Computed values

Task: estimate the r²SCAN result for Cs2Co3S4 [Ibam].
Answer: largest atom-resolved magnetic moment 2.26 Bohr magnetons, magnetic polarization J 0.00 T and E(lowest non-FM order) − E(FM) -152 meV per magnetic atom

Task: estimate the r2SCAN+U result for TiVF6 [P-1].
Answer: largest atom-resolved magnetic moment 1.59 Bohr magnetons, magnetic polarization J 0.32 T and E(lowest non-FM order) − E(FM) 2.3 meV per magnetic atom

Task: estimate the PBE result for V3As2 [P4/m].
Answer: largest atom-resolved magnetic moment 1.17 Bohr magnetons, magnetic polarization J 0.13 T, Fermi-level spin polarization magnitude 17 % and E(lowest non-FM order) − E(FM) 19 meV per magnetic atom

Q: What does r2SCAN+rVV10 give for TlPdBr3 [Pbam]?
A: The largest atom-resolved magnetic moment is 0.66 Bohr magnetons, the magnetic polarization J is 0.00 T and the E(lowest non-FM order) − E(FM) is -42.1 meV per magnetic atom.